{"formula": "CrTi2V2O8", "sg": "P1", "xc": "r²SCAN+U", "net magnetic moment [μB/atom]": 0.08}
{"formula": "tetragonal AgZnIn4", "sg": "P4/nbm", "xc": "r²SCAN", "bulk modulus [GPa]": 54}